r²SCAN gives Mg$_{2}$CoRhAs$_{2}$ (space group Ibam) an occupation n_4p per As atom of 4.2 and a centre of gravity of the occupied As 4p states with respect to the Fermi energy of -4.21 eV.